Computed values

| Formula | Symmetry | Case | Theory | Remark | Result |
|---|---|---|---|---|---|
| PtCu₂₂Au₄ | No. 216 | along: 1 0 0 | r²SCAN | - | ideal tensile strength along a cube axis 16.7 GPa; tensile strain at the peak stress 20 % |
| NiZrSe₅ | No. 2 | - | r²SCAN+rVV10 | - | theoretical band gap 0.00 eV |
| NaPbSmO₄ | No. 91 | - | HSE06 | 4f moments left out | magnetic moment 0.00 μB per atom |
| MnAuGe | No. 216 | - | r²SCAN | - | bulk modulus 95 GPa |
| Cu₂In₂O₅ | No. 18 | start: HSE06 | spin-polarised G0W0 from HSE06 | - | margin from the conduction edge up to the lowest empty d level by G0W0 from HSE06 1.36 eV |
| Li₁₀Fe₆V(PO₄)₈ | No. 1 | - | r²SCAN+U | - | shear modulus 45 GPa; Young's modulus 117 GPa |
| Ta3Bi | Pm-3n | - | r²SCAN+rVV10 | - | volume 18.9 Å³ per atom |
| MoTcP₂ | No. 187 | - | r²SCAN | - | magnetic moment 0.00 μB per atom |
| ZnNiFeScO₅ | No. 156 | - | r²SCAN+U | - | shear modulus 54 GPa; Young's modulus 146 GPa |
| Mn4Ir2PtGa | Imm2 | (001) surface | r²SCAN | - | surface energy 1.69 J/m² |
| CoPdGe | No. 63 | double counting: fixed, bands: r2scan, kelvin: 600 | r²SCAN+DMFT at 600 K with a fixed double counting, paramagnetic | - | paramagnet's gap by DMFT 0.0 eV; paramagnet's largest lasting local moment along one axis by DMFT 0.64 μB; largest instantaneous local moment along one axis by DMFT 1.49 μB |
| LaCoSi | No. 129 | - | r²SCAN | - | largest atomic moment 0.84 μB; magnetisation 0.00 T; size of the spin polarisation at Fermi level 0.00 %; lead of parallel spins over the best other order -4 meV per magnetic atom |
| Pd2InF7 | P-1 | - | r²SCAN | - | magnetic moment 0.00 μB per atom |
| Ga₂ReN₃ | No. 194 | - | r²SCAN | - | largest atomic moment 0.22 μB; magnetisation 0.00 T; size of the spin polarisation at Fermi level 0.00 % |
| CuHg₃AlO₅ | No. 2 | - | r²SCAN+rVV10 | - | density 8.95 g/cm³; energy above competing phases 44 meV/atom; cohesive energy 3.62 eV/atom |
| Fe₅Ga₂Si | No. 139 | - | r²SCAN | - | volume 12.2 Å³ per atom |